First-principles data

Formula & Space group & System & experiment & Method & Remark & Result \\
\hline
SiClF adspecies on the Si termination of Mo$_3$Si(110) & - & - & - & optB88-vdW//rev-vdW-DF2 & the same calculation in rev-vdW-DF2 missed its lab check & formation energy (against HF(g), SiH4(g), HCl(g) and H2(g)) -2.88 eV \\
amorphous Si$_3$N$_4$ (NH$_2$: 4.3 nm⁻², NH: 4.3 nm⁻²) & - & surface N atom (bonded to 3 Si, and to C of the adsorbate; 1.4 Å below the adsorbate-free surface's top heavy atom) beside intact adsorbed butanal, coverage 0.86 per nm² & - & r2SCAN on r2SCAN+rVV10 geometries & one small patch, and a learned potential made the glass; the surface is metastable, as it has a lower form; at best metastable, as a reacted form is lower & Bader charge of N (ground state) -1.93 e; Bader charge of N (with the core hole, counting its charge) -1.55 e \\
CoSi2 & Fm-3m & (111) surface, outer planes as cut: Co/Si/Si/Co at depths of 0.0/0.8/2.3/3.1 Å & CoSi2 (Fm-3m): work function = 4.62 eV (polycrystal) & RPBE//rev-vdW-DF2 & not checked against measurements & work function 4.0 eV \\
[Cu(H$_2$O)$_6$]²⁺ + C$_2$H$_8$N$_2$ = [Cu(C$_2$H$_8$N$_2$)(H$_2$O)$_3$]²⁺ + 3 H$_2$O (aqueous) & - & ligand, in any protonation state: ethylenediamine & - & LC-ωPBE-D3(BJ)/SMD//B3LYP-D4 with no outer waters & the same calculation in ωB97M-V/SMD missed its lab check; the method's mean absolute error on like measurements is 8.8 log units & log10 of the binding constant at 25 °C 22.7 \\
gas-phase dissociation TaCl2(OEt)⁺ → TaCl(OEt) + Cl⁺ & - & - & - & ωB97M-V//ωB97X-D3(BJ) & not checked against measurements; a ground state's spin is unsure; spin-contaminated & dissociation energy at 0 K 10.81 eV \\
short-circuited Mo(110)/Hf$_{0.5}$Zr$_{0.5}$O$_2$(001)/Mo(110) capacitor with a polar Pca2_1 film & - & 8 cation planes thick, ordered alloy, bcc Mo strained to fit the film, abrupt single-domain model, polarization counted from cubic fluorite, with 1/2 O removed and 1/2 F added for each outermost cation at its top interface, polarized toward the top interface, at the interface that the polarization points away from & - & r2SCAN+rVV10 & not checked against measurements & distance from the film's outermost cations to the electrode's first plane 2.79 Å; buckling of the electrode's first plane 0.27 Å; Bader charge of the nearer half of the electrode 3.09 e/nm²; mean Bader charge of the film's outermost O -1.24 e; greatest height of the film's O beyond its outermost cations 1.48 Å \\
adsorbed N$_2$O on an isolated S-deficient MoS$_2$ monolayer, one out of every 16 upper-face S atoms being absent & - & coverage 0.72 per nm², intact & - & RPBE-D3//r2SCAN+rVV10 & not checked against measurements; at best metastable, as a reacted form is lower in r2SCAN+rVV10 & adsorption energy (negative if bound) -1.51 eV \\
CNH* → NH* + C* on Al/Rh-terminated RhAl(110) & - & - & - & rev-vdW-DF2 & not checked against measurements & reaction energy (each species adsorbed separately) 0.75 eV \\
a-In-Ga-O (cation ratio In:Ga = 1:5) & - & O atom (neighbours Ga at 1.87 Å (which has 3 O), Ga at 1.88 Å (5 O), Ga at 1.94 Å (5 O); 3.18 Å from the defect) at an O vacancy (charge +1; the missing O was bonded to 1 In and 3 Ga; nearest metals Ga at 1.9 Å, Ga at 2.2 Å, Ga at 2.3 Å, In at 2.5 Å and Ga at 3.4 Å) & - & LAK on r2SCAN geometries & a learned potential made the glass; this form is never the stable one in HSE06 & net s spin on the atom (in its PAW sphere) 0.008 electrons; net p spin on the atom (in its PAW sphere) 0.042 electrons \\
polar orthorhombic (Pca21) ZrO2 with Te on 6.25% of the cation sites & - & stress-free, one quasi-random Zr30Te2O64 cell & - & HSE06 on r2SCAN+rVV10 geometries & not checked against measurements & calculated band gap (counting any defect levels) 4.4 eV \\
N on O's site in amorphous In-Ga-Zn oxide (In:Ga:Zn = 2:1:1) & - & at an O site originally bonded to Ga at 1.83 Å, Ga at 1.84 Å, Zn at 2.03 Å & - & HSE06 (relaxed in HSE06) & a learned potential made the glass; not checked against measurements, and a related check on crystals missed; one site in one model & effective correlation energy U -0.24 eV \\
reaction Co(CH3C(O)CHC(CH2)O)(acac)* → Co(acac)* + CH3C(O)CHC(CH2)O* on Al/Co-terminated CoAl(110) & - & acac: acetylacetonate & - & r2SCAN+rVV10//rev-vdW-DF2 & the same calculation in rev-vdW-DF2 missed its lab check; the program warned about an electronic state; the energy of spin polarization is rev-vdW-DF2's; may be too high, as its change with spin is borrowed; the barrier may be far too high, as the path may not begin at the reactant's lowest pose; DFT didn't follow the whole path; the slab's lower magnetic state isn't used & activation barrier from the adsorbed reactant 1.10 eV \\
(benzene)(1,3-cyclohexadiene)ruthenium adsorbed on bare Ru(0001) & - & coverage 0.99 per nm², intact & - & vdW-DF2 & the same calculation in r2SCAN+rVV10 missed its lab check; partly dissociated, with a bond stretched by over 18%; at best metastable, as a reacted form is lower in r2SCAN+rVV10 & adsorption energy (negative if bound) -1.46 eV \\
a shorted capacitor of polar (Pca21) HfO2 (111) between N-ended VN(111) electrodes & - & 6 cation planes thick, rock-salt VN strained to fit the film, abrupt single-domain model, polarization counted from cubic fluorite & - & PBEsol on r2SCAN+rVV10 geometries & not checked against measurements; the electrode is strained by up to 7.3%; an electrode reconstructed; sensitive to the k-mesh; sensitive to spin & out-of-plane electric field in the film (negative if it opposes the polarization) 0.8 MV/cm \\
a single Cu adatom at an A step (with a square microfacet) of Rh(111) & - & - & - & transition-state theory on RPBE with PBEsol's prefactor & the same calculation in r2SCAN+rVV10 missed its lab check on barriers & rate per path of hopping along the step's foot (25 °C) 330000 s⁻¹; rate per path of hopping along the step's foot (100 °C) 9.2e+06 s⁻¹; rate per path of hopping along the step's foot (250 °C) 4.1e+08 s⁻¹; rate per path of hopping along the step's foot (400 °C) 3.3e+09 s⁻¹ \\
non-crystalline In–Ga–Zn oxide with [In]:[Ga]:[Zn] = 3:1:2 & - & O atom (of those within 4 Å) whose 1s level changes most at an O vacancy (charge +2) & - & r2SCAN with half a core hole & such values missed their lab check; a learned potential made the glass; some sites include a lasting rearrangement of the glass & onset of the O K-edge absorption (where the cross-section reaches 0.25 Mb, with 1 eV broadening, calibrated to ZnO's measured peak, mean over 16 sites) 531.51 eV; onset of the O K-edge absorption (where the cross-section reaches 0.25 Mb, with 1 eV broadening, calibrated to ZnO's measured peak, lowest of 16 sites) 530.35 eV; onset of the O K-edge absorption (where the cross-section reaches 0.25 Mb, with 1 eV broadening, calibrated to ZnO's measured peak, highest of 16 sites) 532.66 eV; scatter (1σ) of the onset of the O K-edge absorption (over 16 sites) 0.61 eV; centroid of the O K-edge absorption (over 528 to 548 eV, with 1 eV broadening, calibrated to ZnO's measured peak, mean over 16 sites) 538.58 eV; centroid of the O K-edge absorption (over 528 to 548 eV, with 1 eV broadening, calibrated to ZnO's measured peak, lowest of 16 sites) 537.87 eV \\
an O vacancy in amorphous In-Ga-Zn oxide (In:Ga:Zn = 2:1:2) & - & 161-atom sample no. 1 & - & HISS + transition-state theory with r2SCAN prefactors & a learned potential made the glass; not checked against measurements; corrected for the glass's own relaxation & activation energy of the defect's diffusivity (charge +2, 100 to 400 °C) 1.43 eV; log10 of the diffusivity's Arrhenius prefactor in cm²/s (charge +2, 100 to 400 °C) -1.4 \\
3C-SiC (F-43m) with Sn on 3.12% of the C sites (1.5×10²¹ cm⁻³) & - & periodic array of neutral dopants, at the undoped r2SCAN lattice, no spin-orbit coupling & - & LAK on r2SCAN geometries & not checked against measurements; the valence band edge is ill-defined & shift on doping of the lowest level into which the valence band edge splits -0.325 eV; spectral weight of the lowest level into which the valence band edge splits 71 %; shift on doping of the second-lowest level into which the valence band edge splits 1.099 eV; spectral weight of the second-lowest level into which the valence band edge splits 24 % \\
V_O + H near the interface of a-HfO$_2$ on a-In$_3$GaZn$_2$O$_8$ & - & 2.0 Å into the amorphous HfO2 from interface 1 & - & HSE06 & one site in one model; shallow levels aren't counted; the passivant doesn't stay bonded at the defect; its depth differs with its charge & stable charge across the gap of amorphous In3GaZn2O8 3 e \\
Ta(NH)Cl$_5$(ads) → Ta(NH)Cl$_4$(ads) + Cl(ads) on ε-TaN(10$\bar{1}$1) (N termination) & - & - & - & RPBE//rev-vdW-DF2 & this method puts whole depositions too far uphill; a bond is so stretched that an adsorbate may be little more than its pieces & reaction energy (each species adsorbed separately) -2.32 eV \\
protolytic elimination of HCl from MoCl$_5$ + CH$_3$OH to form Mo(CH$_3$O)Cl$_4$ in the gas phase & - & - & - & CCSD(T)//ωB97X-D3(BJ) & the same calculation in ωB97M-V missed its lab check on transition metals' reaction enthalpies & reaction enthalpy at 298 K -45.4 kJ/mol \\
Si:Ga (Fd-3m, [Ga] = 9.2×10²⁰ cm⁻³, 1.85% of Si sites) & - & periodic array of neutral dopants, at the undoped r2SCAN lattice, no spin-orbit coupling & - & r2SCAN & not checked against measurements & number of free holes per dopant 1 \\
single gas-phase pair of neutral Mg and Re atoms & - & lowest electronic state found, relative to the separate atoms & - & scalar-relativistic PBE0 & not checked against measurements; lacks spin-orbit coupling, which matters here & interaction energy (0.9 Å apart) 167.4 eV; interaction energy (1 Å apart) 109.1 eV; interaction energy (1.1 Å apart) 71.44 eV; interaction energy (1.2 Å apart) 46.77 eV; interaction energy (1.3 Å apart) 31.29 eV; interaction energy (1.4 Å apart) 21.46 eV \\
gas-phase reaction ZrBr3 → ZrBr2 + Br & - & - & - & a collision-limit estimate on PBE0-D3(BJ) with Lindemann falloff & not checked against measurements; a ground state's spin is unsure & log10 of an upper bound on the rate constant in s⁻¹ (300 °C, in 100 Pa of N2) -25.8 \\